| compound | space group | case | theory | remark | average phonon-defect scattering rate at 0.5 THz due to force-constant changes only [ns⁻¹] | average phonon-defect scattering rate at 1 THz due to force-constant changes only [ns⁻¹] | average phonon-defect scattering rate at 1.5 THz due to force-constant changes only [ns⁻¹] | average phonon-defect scattering rate at 2 THz due to force-constant changes only [ns⁻¹] | average phonon-defect scattering rate at 3 THz due to force-constant changes only [ns⁻¹] | average phonon-defect scattering rate at 4 THz due to force-constant changes only [ns⁻¹] |
|---|---|---|---|---|---|---|---|---|---|---|
| ZnInGaO4 | R3m | As on O's site, ordered model, (1 Ga + 3 Zn)-coordinated O site, neutral, 1 unpaired electron, 1e20 defects/cm³ | HSE06 (partly with r2SCAN force constants) + T-matrix and Boltzmann transport | the same calculation in r2SCAN missed its lab check; leaves out scattering by the defect's spin or reorientation; the real, disordered material conducts heat much less well | 0.20 | 4.9 | 71 | 190 | 90 | 82 |